DFT results

With r²SCAN, we obtain for the Mg-Ni-Al compound MgNiAl [Pnma] a ⟨V_Bader⟩(Mg) of 6.0 Å3, a ⟨V_Bader⟩(Ni) of 28.3 Å3 and a ⟨V_Bader⟩(Al) of 10.8 Å3.

With r²SCAN, we obtain for La3SbO7 [Cmcm] a B/G ratio of 1.87, a speed of sound (longitudinal) of 5.81 km s⁻¹, a transverse elastic wave velocity v_t of 3.25 km s⁻¹, a mean acoustic wave velocity of 3.61 km s⁻¹, a Debye temperature θ_D of 436 K and an amorphous limit of the lattice thermal conductivity of 1.1 W/mK.

With r²SCAN, we obtain for the Hf-Co-In-Sn compound Hf4Co2In4Sn [P2/m] a resistivity × MFP, worst axis of 42.4 ×10⁻¹⁶ Ω m².

Calculations on CsCdBr3 [P63/mmc] with r2SCAN+rVV10 yield an electric field gradient (EFG) V_zz at bromine nuclei of -14.4 ×10²¹ V/m², a η_Q(Br) of 0.37, a magnitude of the Br quadrupole coupling constant of 107 MHz and a highest pure quadrupole resonance frequency of bromine of 54.9 MHz.

Calculations on Na2NiSe2O6 [P-3] with r2SCAN+U yield a magnitude of the O quadrupole coupling constant of 8.05 MHz and a highest pure quadrupole resonance frequency of oxygen of 2.37 MHz.

With r²SCAN, we obtain for the Ca-La-Al compound CaLa4Al2 [R-3m] an ε_1 at 633 nm of -4.3 and a dielectric loss factor ε″ at 633 nm wavelength of 24.

Calculations on the Mg-Sn-Bi compound Mg6Sn3Bi [Cmc2_1] with r²SCAN yield a formation energy of -0.14 eV atom⁻¹.

With r²SCAN, we obtain for the Mo-Cr-Rh compound MoCrRh2 [I4/mmm] a volume per atom of 13.9 Å³ per atom.

With r2SCAN+rVV10, we obtain for FrLa2CuS4 [Cmcm] an electric field gradient (EFG) V_zz at copper nuclei of -2.26 ×10²¹ V/m², a η_Q(Cu) of 0.09, a magnitude of the Cu quadrupole coupling constant of 12.0 MHz and a highest pure quadrupole resonance frequency of copper of 6.03 MHz.

With r²SCAN, we obtain for the Pd-Cu-Zn compound Pd12CuZn3 [P4/mmm] a Pd 4d electron count per atom (filled states) of 9.4, a band center ε_4d − E_F of occupied Pd states of -2.64 eV, a Cu 3d electron count per atom (filled states) of 9.7, a band center ε_3d − E_F of occupied Cu states of -2.17 eV, a Zn 3d electron count per atom (filled states) of 10 and a band center ε_3d − E_F of occupied Zn states of -7.00 eV.

Calculations on Cs2Cu3TiF12 [P21/c] with r²SCAN yield a total magnetic moment per atom of 0.00 μB per atom.

With r2SCAN+rVV10, we obtain for K2GeSe3 [C2/m] a convex hull distance ΔE_hull of 5 meV atom⁻¹, an E_coh per atom of 3.34 eV atom⁻¹ and a mass density of 3.46 g cm⁻³. Experimentally, K2GeSe3 (triclinic, P-1) has a density of 3.48 g/cm³ (directly measured density).

Calculations on Ba2Zn3F10 [C2/m] with r²SCAN yield a m_h at 31° to the (001) plane normal of 6.6 mₑ, a hole mass along an axis tilted 12° from [10−1] of 14 mₑ and a hole effective mass along the b axis of 16 mₑ.

Calculations on C8H7ClO3 [P21] with r2SCAN+rVV10 yield a density of states effective mass for electrons of 11 mₑ, an effective DOS N_c (T = 300 K) of 9.1e+20 per cm³, an energy offset of the second conduction band from the first of 0.00 eV, a hole mass of 8.5 mₑ, a density-of-states mass m_d* for holes of 8.8 mₑ and a hole effective density of states (Nv) at room temperature of 6.6e+20 per cm³.

Calculations on CrTlO4F [C2/m] with r²SCAN yield a Tl 6s electron count per atom (filled states) of 0.6, a DOS-weighted average of E − E_VBM over occupied Tl 6s states of -5.60 eV, a Tl 6p electron count per atom (filled states) of 0.6, a DOS-weighted average of E − E_VBM over occupied Tl 6p states of -3.42 eV, a Cr 3d electron count per atom (filled states) of 3.9 and a DOS-weighted average of E − E_VBM over occupied Cr 3d states of -3.42 eV.

Calculations on the Ta-V-Ru compound Ta2VRu5 [Pbam] with r²SCAN yield an imaginary part of the interband dielectric function at 0.5 eV of 65, an imaginary part of the interband dielectric function at 0.75 eV of 53, an imaginary part of the interband dielectric function at 1 eV of 41, an imaginary part of the interband dielectric function at 1.25 eV of 32, an imaginary part of the interband dielectric function at 1.5 eV of 31 and an imaginary part of the interband dielectric function at 2 eV of 32.

With r2SCAN+rVV10, we obtain for Cd2Rb2Te2S [C2/m] a volume per atom of 34.4 Å³ per atom.

Calculations on Ti6BTe2 [P-62m] with r²SCAN yield a Ti 3d projected DOS at the Fermi level (states/eV per Ti atom) of 1.48, a B 2p projected DOS at the Fermi level (states/eV per B atom) of 0.15, a Te 5s projected DOS at the Fermi level (states/eV per Te atom) of 0.009 and a Te 5p projected DOS at the Fermi level (states/eV per Te atom) of 0.070.

Calculations on Li2Mn(SO4)2·2H2O [P2_1/c] with r2SCAN+U+rVV10 yield a volume per atom of 9.9 Å³ per atom.

Calculations on Y6RuI10 (yttrium ruthenium iodide) [P-1] with r2SCAN+rVV10 shifted to the HSE06 gap yield a zero-frequency electronic refractive index of 2.65, an ε_∞ of 7.03, a n at 589 nm of 2.57, a static electronic birefringence of 0.291, a birefringence at a wavelength of 589 nm of 0.514 and a lowest photon energy with direct absorption coefficient α_dir ≥ 1 μm⁻¹ of 0.75 eV.

Calculations on SmRu4B4 (samarium ruthenium boride) [I4_1/acd] with r²SCAN yield a volume-normalized absorption cross section of a small nanosphere in water (400–700 nm) of 12 μm²/μm³ and a volume-normalized absorption cross section of a small nanosphere in water (700–1350 nm) of 3.4 μm²/μm³.

With r2SCAN+U+rVV10, we obtain for Cd2CoBr6 [P-31m] an electric field gradient (EFG) V_zz at cadmium nuclei of 1.32 ×10²¹ V/m², a η_Q(Cd) of 0.00, an electric field gradient (EFG) V_zz at cobalt nuclei of 8.30 ×10²¹ V/m², a η_Q(Co) of 0.00, a magnitude of the Co quadrupole coupling constant of 84.3 MHz and a highest pure quadrupole resonance frequency of cobalt of 18.1 MHz.

With r2SCAN+rVV10, we obtain for Cs2ThSe3 [C2/m] a ΔE(VB1–VB2) of 0.16 eV.

Calculations on C6H18N2O10Te2V2 [P21/c] with r2SCAN+U+rVV10 shifted to the HSE06 gap yield a lowest photon energy with direct absorption coefficient α_dir ≥ 1 μm⁻¹ of 4.42 eV, a computed absorption onset relative to the band gap of 0.10 eV, a lowest photon energy with direct absorption coefficient α_dir ≥ 10 μm⁻¹ of 4.45 eV, an α_dir(589 nm) of 0.00 per μm and a η_max of an ideal 0.5 μm thick solar cell (direct transitions only) of 0.0 %.